Calculations on oxygen interstitial in low-density a-InGaZnO4 with a density of 5.53 g cm⁻³ (at a site where it rests at charge 0 as a peroxide ion, with O bonded to Zn at 1.98 Å, In at 2.17 Å, and O bonded to Ga at 1.99 Å, Zn at 2.05 Å, In at 2.57 Å) with r²SCAN (remark: a learned potential made the glass; not checked against measurements, and a related check on crystals missed; a single hole may be bound too weakly; one site in one model) yield a (0/−) CTL below the CBM of 0.72 eV, a (−/2−) CTL below the CBM of 0.71 eV, a (0/−) CTL above the VBM of 0.80 eV and a (−/2−) CTL above the VBM of 0.81 eV.